* LaYCF (space group R3m), 1 + 1 superlattice: DFT-PBEsol density 6.231 g/cm³, mean distance to the nearest neighbour 2.492 Å, lattice constant a 3.605 Å, lattice constant c 18.38 Å, mean distance from La to its 6 nearest neighbours 2.696 Å, mean distance from Y to its 6 nearest neighbours 2.487 Å
* Ni$_7$Sn$_2$Si$_2$ (space group P3m1), 4 + 4 superlattice: DFT-PBE density 8.002 g/cm³, mean distance to the nearest neighbour 2.402 Å, lattice constant a 4.053 Å, lattice constant c 20.55 Å, mean distance from Sn to its 8 nearest neighbours 2.617 Å, mean distance from Si to its 8 nearest neighbours 2.489 Å
* V$_2$TaNbO$_8$ (space group P-4m2), 1 + 1 superlattice: DFT-PBEsol density 5.803 g/cm³, mean distance to the nearest neighbour 1.972 Å, lattice constant a 3.866 Å, lattice constant c 9.645 Å, mean distance from Nb to its 6 nearest neighbours 1.981 Å, mean distance from Ta to its 6 nearest neighbours 1.977 Å
* Ga2Al2AsP2Sb (space group Pm): DFT-PBEsol density 4.090 g/cm³, mean distance to the nearest neighbour 2.411 Å, lattice constant a 6.956 Å, lattice constant b 4.013 Å, lattice constant c 6.969 Å, β of the conventional cell 109.4 °
* TaNb$_5$C$_6$ (space group P-62m): DFT (r2SCAN) density 8.866 g/cm³, mean distance to the nearest neighbour 2.236 Å, lattice constant a 5.385 Å, lattice constant c 5.352 Å, mean distance from C to its 6 nearest neighbours 2.239 Å
* Ga2InAlSb4 (space group P3m1), (2,2) superlattice: DFT-PBE density 5.036 g/cm³, mean distance to the nearest neighbour 2.719 Å, lattice constant a 4.460 Å, lattice constant c 29.41 Å, mean distance from In to its 4 nearest neighbours 2.816 Å, mean distance from Al to its 4 nearest neighbours 2.717 Å
* CsLuSeS (space group P2/m), 1 + 1 superlattice: DFT (r2SCAN) density 5.854 g/cm³, mean distance to the nearest neighbour 2.949 Å, lattice constant a 7.074 Å, lattice constant b 4.087 Å, lattice constant c 8.555 Å, β of the conventional cell 106.1 °
* TaNbS2F4 (space group P4/mmm), 2 + 2 superlattice: DFT-PBEsol density 4.481 g/cm³, mean distance to the nearest neighbour 2.097 Å, lattice constant a 4.051 Å, lattice constant c 18.70 Å, mean distance from Ta to its 4 nearest neighbours 2.026 Å, mean distance from Nb to its 4 nearest neighbours 2.026 Å